Task: estimate the harmonic transition-state theory on optB88-vdW//rev-vdW-DF2 result for the reaction MoI4* + SiCl3* → MoI3* + SiCl3I* on Si-terminated tetragonal MoSi2(112) (remark: the same calculation in rev-vdW-DF2 missed its lab check on barriers; the surface itself rearranges; only an estimate, as no saddle converged).
Answer: log10 of the forward reaction rate per site in s⁻¹ at unit coverages and 200 °C 0.8, log10 of the forward reaction rate per site in s⁻¹ at unit coverages and 300 °C 2.9, log10 of the forward reaction rate per site in s⁻¹ at unit coverages and 400 °C 4.3 and lg(k_rev/s⁻¹) at 300 °C, site-normalised, unit coverages 1.3

Task: estimate the HSE06 + Boltzmann transport with a constant mean free path result for Cs7O (P-6m2) (r2SCAN structure) (remark: not checked against measurements).
Answer: orbital MR (B ⊥ I, Bλ = 100 T nm, three-axis average) 14 %, orbital MR (B ⊥ I, Bλ = 1000 T nm, three-axis average) 210 %, orbital contribution to the longitudinal magnetoresistance at Bλ = 100 T nm, averaged over x, y and z 7.1 % and orbital contribution to the longitudinal magnetoresistance at Bλ = 1000 T nm, averaged over x, y and z 59 %

Q: What does PBE0-D3(BJ)//ωB97X-D3(BJ) give for gaseous TiCl2(OtBu)⁻ (triplet, anion of: (tert-butoxo)dichlorotitanium) (remark: the singlet is spin-contaminated, so the true gap may differ much)?
A: The S–T gap E_singlet − E_triplet (without ZPVE) is 0.24 eV.

Task: estimate the ωB97M-V/SMD//B3LYP-D4 result for In-Sb bond breaking by HCl(aq) in InSb modeled as an InCl2(H2O)-SbH2 cluster (3 further explicit waters, etchant at 1 mol/L, its parts already together, a path on which the metal first binds the new group) (remark: this method missed its lab check; the change with temperature is unreliable; the metal has fewer neighbors than in many solids, so may react far more easily than its film; the metal may hold too few waters; ωB97M-V's barriers on metals are below measured ones).
Answer: ΔG‡(80 °C, largest rise from reactants or any earlier minimum) 79.6 kJ/mol and log10(k_Eyring/s⁻¹) per bond at 80 °C with 1 mol/L pre-associated etchant 1.1

Q: What does r2SCAN-D4//ωB97X-D3(BJ) give for the gas-phase dissociative ionization e⁻ + C2H3Cl → C2H3⁺ + Cl + 2 e⁻ (parent molecule: chloroethylene)?
A: The minimum energy thermochemically required for the reaction at 0 K is 12.67 eV.

Task: estimate the r2SCAN meta-GGA result for an O atom (bonded to 1 In and 3 Zn; 2.51 Å from the defect) at an O vacancy (charge 0; the missing O was bonded to 2 In and 3 Zn; nearest metals Zn at 2.0 Å, In at 2.0 Å, Zn at 2.1 Å, In at 2.2 Å and Zn at 2.5 Å) in a-InZnO (In:Zn = 1:2) (remark: not checked against measurements; a learned potential made the glass; it may ionize in a larger cell; with the core hole its sign may differ).
Answer: O 1s binding energy shift without final-state effects, relative to the O average in the defect-free film 0.55 eV and initial-state O 1s core-level shift (CLS) from the same atom's binding energy in the pristine structure 0.19 eV

Task: estimate the r2SCAN with half a core hole result for an O atom (of a hydroxyl; neighbours Ga at 1.87 Å (which has 5 O), In at 2.10 Å (6 O); H at 0.995 Å; 1.0 Å from the defect) at interstitial H (charge +1; as a hydroxyl; nearest metals Ga at 2.3 Å, In at 2.6 Å, Ga at 2.6 Å, Zn at 2.7 Å and Ga at 2.9 Å) in InGaZnO4 in the amorphous state (remark: such values missed their lab check; a learned potential made the glass).
Answer: chemical shift of the O K absorption edge onset vs. the same atom with the defect absent 2.39 eV and O K-edge XAS spectral centroid relative to that of the same atom in the absence of the defect 1.54 eV

Task: estimate the r2SCAN on HSE06 geometries result for interstitial Ca in diamond cubic Si (Fd-3m) (charge +1, spin 1/2, about C3v symmetry) (remark: probably depends on the cell's size).
Answer: total spin population on the Ca atoms 0.07 electrons and total spin population on the Si atoms 0.93 electrons

Task: estimate the CCSD(T)//ωB97X-D3(BJ) result for the gas-phase dissociation Ga(MeCp) → Ga + MeCp (remark: not checked against measurements).
Answer: dissociation energy at 0 K 3.58 eV

Task: estimate the HSE06 hybrid DFT result for H_O (one H on an O site) in amorphous In-Ga-Zn oxide with In:Ga:Zn = 10:1:1 (mean over 5 sites with 3 In around the site) (remark: a learned potential made the glass; not checked against measurements; the RPA puts such levels lower in energy; leaves out sites that trap nothing; some of its traps are shallow in r2SCAN, and may ionise in a larger cell).
Answer: Ec − ε(+1/-1) -1.11 eV and energy separation EC − ET for the +1/-1 transition, each charge state having made any downhill hop -1.32 eV

Task: estimate the r2SCAN meta-GGA result for a Si dangling bond (backed by two Si and one O) near the interface of SiO2 on Si(001) (model 3) (0.7 Å into the Si from interface 2, total charge 0, reaction: Si• + H2 → Si-H + H) (remark: one path at one site in one model; the released atom ends up bonded, not free; only H's modes are counted; the same calculation in HSE06 missed its lab check).
Answer: zero-point energy contribution to the forward reaction barrier for hydrogen (¹H) -0.129 eV, ZPE correction to the forward barrier (D) -0.091 eV, ΔZPE‡_rev (H) -0.141 eV, ΔZPE of the reverse barrier with deuterium -0.100 eV, zero-point vibrational energy (ZPVE) correction to the energy of reaction, with H 0.013 eV and ΔE_ZPE (reaction, D) 0.009 eV

Q: What does rev-vdW-DF2 give for gaseous Cu(C13H25N2)(C8H18Si2) (C13H25N2 has SMILES CC(=CC(C)=NCC(C)C)[N-]CC(C)C, C8H18Si2 has SMILES C[Si](C)(C)C#C[Si](C)(C)C) (from the crystal with space group P-1, 2 formula units per primitive cell)?
A: The magnitude of the molecular dipole is 0.70 D, the lowest harmonic wavenumber is 4 1/cm, the average Cu-C bond distance is 1.960 Å and the average Cu-N bond distance is 1.939 Å.